Computed values

When Nb on Al's site in Al3Sc in Pm-3m is calculated with r2SCAN, the Bader charge of Nb is -0.41 e, the magnetic moment of Nb is 0.0 μB, the relaxation volume is 7.6 Å³, the shortest Nb-Al distance is 2.82 Å and the shortest Nb-Sc distance is 2.95 Å. We ran r2SCAN on NbC in Fm-3m and found that its Bader charge of Nb (on the site beside 6 C) is 1.82 e and its Bader charge of C (on the site beside 6 Nb) is -1.82 e. When an added Nb atom (bonded to 6 O at 1.80 to 2.21 Å; 2.9 Å into the monoclinic HfO2(010) from the electrode's outer plane) at Nb on Hf's site (2.9 Å into the monoclinic HfO2(010) from the electrode's outer plane) in a stack of monoclinic HfO2(010) between TiN(001) electrodes with 3.7 more O per nm² is calculated with r2SCAN (remark: one small model of the interface), the Bader charge of Nb (ground state) is 2.84 e and the gain of electrons on the atom with a core hole (in the bands within about 1 eV of the Fermi level) is 0.89. We ran r2SCAN on substitutional Nb on the Ta site in amorphous Ta2N (averaged over the different sites) (remark: a learned potential made the glass) and found that its Bader charge of Nb is 1.12 e, its Bader volume of Nb is 14.2 Å³, its magnetic moment of Nb is 0.0 μB and its distance from Nb to its nearest atom is 2.10 Å. We ran r2SCAN+rVV10 on Nb (single atom) / free-standing pristine 1L 1H-WSe2 (at the site where it adsorbs) and found that its Bader charge of Nb is 0.78 e, its Hirshfeld moment of Nb is 3.11 μB, its net spin moment is 5 μB, its shortest Nb-Se distance is 2.54 Å and its shortest Nb-W distance is 3.14 Å. When an extra Nb atom in amorphous Ru50Ta50 (relaxed from the largest voids, mean over sites) is calculated with r2SCAN (remark: a learned potential made the glass), the Bader charge of Nb (at rest) is 0.67 e, the Bader volume of Nb (at rest) is 14.5 Å³, the magnetic moment of Nb (at rest) is 0.0 μB and the distance from Nb to its nearest atom (at rest) is 2.52 Å. We ran r2SCAN+rVV10 on isolated Nb atom on a suspended pristine 1T-TiS2 monolayer (at the site where it adsorbs) and found that its Bader charge of Nb is 1.33 e, its Hirshfeld moment of Nb is 0.88 μB, its net spin moment is 1 μB, its shortest Nb-S distance is 2.29 Å and its shortest Nb-Ti distance is 2.95 Å. When a Nb atom (bonded to H and 5 Cl) of intact adsorbed NbCl5 on hydrogen-passivated Si(100)-2×1 surface with a single H on every dimer atom (coverage 0.85 × 10¹⁴ cm⁻²) is calculated with r2SCAN on r2SCAN+rVV10 geometries, the Bader charge of Nb (ground state) is 2.35 e.